Simulation summary

LDA run on cuprite-structure Ag₂O, (111) face, t_film = 10.7 Å finished: ionisation energy = 5.27 eV
LDA run on trigonal Hg₃S₂Te in P3m1, (112̄0) face, t_film = 4.3 Å finished: ionisation energy = 5.45 eV